Crystal  Symmetry  Case  Method  Result
Pd2NiTe6  C2/m  -  DFT (PBEsol)  volume 25.1 Å³/atom
LiAl5S4Se4  P-42m  -  PET-OMAD-S (machine-learned potential)  elastic constant C44 24.98 GPa; highest zone-centre vibration of the computed cell 476.0 cm⁻¹; Poisson's ratio (Hill average) 0.234; longitudinal speed of sound in a polycrystal 4.734 km/s; transverse speed of sound in a polycrystal 2.789 km/s; elastic Debye temperature 327.3 K
Ni2Au3CuSn6  P-3m1  -  HSE06 hybrid DFT  density of states within about 0.4 eV of the Fermi level 0.323 states/eV per atom
LiNbO3-type LiTaO3  -  Sc_Ta center, 1/14 substitution  r2SCAN+D3(BJ)  net spin moment of the cell 2 μB; largest spin moment on one atom 0.521 μB